* elementary step CH2NH* + * → CH2* + NH* on Si-terminated NiSi2(111): harmonic transition-state theory on rev-vdW-DF2 (remark: this method missed its lab check on barriers) log10 of the forward rate constant in s⁻¹ (200 °C) -2.5, log10 of the forward rate constant in s⁻¹ (300 °C) 0.3, log10 of the forward rate constant in s⁻¹ (400 °C) 2.2, log10 of the backward rate constant in s⁻¹ (300 °C, per site at unit coverages) 4.0, log10 of the reaction probability per collision from the gas (300 °C) -5.2
* Au in No. 225, Se on Au's site at the intrinsic stacking fault on (111): r2SCAN (VASP) (remark: this method missed its lab check) change in the fault energy per 1% of sites (estimated for a dilute random solution) -6.2 mJ/m²
* 3C-SiC in F-43m, Be on Si's site, in its lowest form at each charge: r²SCAN (remark: not checked against measurements) transition level above valence band (-1/-2) 0.92 eV, pressure coefficient of the transition level's height above the valence band (-1/-2) -2 meV/GPa, pressure coefficient of the transition level's depth below the conduction band (-1/-2) -1 meV/GPa [lab value: SiC (phase not stated): defect level above the valence band 0.42 eV (for Be, Hall mobility, acceptor, one of two levels of double acceptor, simplified analysis, Hall measurements)]
* coincidence interface of Rh(111) with N-terminated wurtzite AlN(000-1), surface cell ratio 4:3, misorientation 30°, ε1 = -0.1% and ε2 = -0.1% in AlN: r²SCAN (remark: an idealized interface) lowest formation energy of an interfacial Rh vacancy (against bulk Rh) 0.46 eV, lowest formation energy of an interfacial Rh interstitial (against bulk Rh) 4.87 eV